* Ru(0001) surface with a 1/4 ML p(2×2) oxygen adlayer in hcp hollow sites, intact adsorbed AlEt3, coverage 0.99 per nm²: r2SCAN on r2SCAN+rVV10 geometries work function with the adsorbate 4.68 eV
* clean (110) surface of RuAl, intact adsorbed SiH2I2, coverage 1.00 per nm²: r2SCAN on r2SCAN+rVV10 geometries (remark: at best metastable, as a reacted form is lower) work function with the adsorbate 3.81 eV
* bare Ir(111), intact adsorbed CF, coverage 0.98 per nm²: r2SCAN on r2SCAN+rVV10 geometries work function with the adsorbate 5.65 eV
* bare W(110) slab, reacted CoCp(CO)2 (split into C6H5CoO (on W) and CO (on W)), coverage 0.88 per nm²: r2SCAN on r2SCAN+rVV10 geometries (remark: other products may be lower) work function with the adsorbate 4.42 eV
* clean NiSi(010) slab (Miller indices referred to the Pnma cell with b shortest), intact adsorbed hexafluoroacetylacetone (enol), coverage 0.89 per nm²: r2SCAN on r2SCAN+rVV10 geometries (remark: the thin slab distorts; the surface is metastable, as it has a lower form) work function with the adsorbate 4.99 eV
* clean Si-Co-Si trilayer-terminated CoSi2(111), reacted EtCOOH (split into C3H5O (on Co and Si) and OH (on Si)), coverage 0.91 per nm²: r2SCAN on r2SCAN+rVV10 geometries (remark: other products may be lower) work function with the adsorbate 4.68 eV
* bare NiAl(110), reacted Mo(CO)6 (split into C5MoO5 (on Al and Ni) and CO (on Ni)), coverage 1.08 per nm²: r2SCAN on r2SCAN+rVV10 geometries (remark: other products may be lower) work function with the adsorbate 5.17 eV
* bare Rh(111) slab, reacted Si2Cl6 (split into 2 × Cl2Si (on Rh) and 2 × Cl (on Rh)), coverage 1.01 per nm²: r2SCAN on r2SCAN+rVV10 geometries (remark: other products may be lower) work function with the adsorbate 5.25 eV
* Mo(110), with half a layer of O in threefold hollows (2×1), intact adsorbed trisilylamine, coverage 0.89 per nm²: r2SCAN on r2SCAN+rVV10 geometries (remark: at best metastable, as a reacted form is lower) work function with the adsorbate 4.34 eV
* bare Cu(111) slab, intact adsorbed SiH4, coverage 1.14 per nm²: r2SCAN on r2SCAN+rVV10 geometries work function with the adsorbate 4.59 eV
* clean (001)-oriented C54 TiSi2 surface, intact adsorbed W(CO)6, coverage 0.64 per nm²: r2SCAN on r2SCAN+rVV10 geometries (remark: the thin slab distorts; the surface is metastable, as it has a lower form; at best metastable, as a reacted form is lower) work function with the adsorbate 4.75 eV
* bare Co(0001) slab, intact adsorbed MoF6, coverage 1.19 per nm²: r2SCAN on r2SCAN+rVV10 geometries (remark: at best metastable, as a reacted form is lower) work function with the adsorbate 5.88 eV
* clean c-TaN(100) with a distorted structure, intact adsorbed N2O, coverage 0.65 per nm²: r2SCAN on r2SCAN+rVV10 geometries (remark: the thin slab distorts; the surface is metastable, as it has a lower form; at best metastable, as a reacted form is lower) work function with the adsorbate 3.95 eV
* clean (100) surface of TiN, adsorbed product of the step HfCl3* → HfCl2* + Cl* (earlier: HfCl4 dissociates at its bond to Cl), coverage 0.86 per nm²: r2SCAN on r2SCAN+rVV10 geometries (remark: the product may have lower forms) work function with the adsorbate 4.43 eV